DFT results

Task: estimate the rev-vdW-DF2 result for the saddle point for N migration into the Cu(111) surface (2.0 N/nm², most stable surface site ↔ most stable subsurface site within the top 2.15 Å).
Answer: height of N above the clean surface's top atoms 0.10 Å, distance from N to the nearest Cu 1.77 Å and Bader charge of N -0.98 e

Task: estimate the LAK on r²SCAN geometries result for an O atom (bonded to 1 In, 1 Ga and 2 Zn; to 1 In, 1 Ga and 1 Zn without the defect; 3.15 Å from the defect) at interstitial H (charge -1; as a hydroxyl; nearest metals Zn at 2.2 Å, Ga at 2.4 Å, Ga at 2.6 Å, In at 2.7 Å and Ga at 3.1 Å) in amorphous InGaZnO4 (remark: such values missed their lab check; a learned potential made the glass; the structure isn't a minimum in HSE06; metals trap two of the electrons, and in HSE06 such forms are almost never as stable as charge +1; includes a lasting rearrangement of the glass; the sign means little, as η is near 1).
Answer: quadrupole coupling C_Q of ¹⁷O -2.61 MHz

Q: What does r²SCAN+rVV10 give for GaCl3 adsorbed on a-SiO₂ with a surface OH coverage of 4.1 per nm² (simulation cell cross-section 1.45 nm²) (remark: not checked against measurements; one patch of a glass that a learned potential made; the slab has a lower form)?
A: The molecular adsorption energy (negative if bound) is -1.38 eV.

Task: estimate the one-shot HSE06 on r²SCAN+rVV10 orbitals and geometries result for a vacuum-separated ZrO₂ (111) slab containing 5 cation planes and constructed from the non-centrosymmetric orthorhombic structure (space group Pca2_1) (polar axis: c, adsorbed HCl: 3 per face, cell area: 46 Å²) (remark: not checked against measurements; it may have no barrier to the lower form; sensitive to the arrangement of H; only metastable).
Answer: change in ionisation energy from the bare film (from the bulk band edge, mean of both faces) 0.65 eV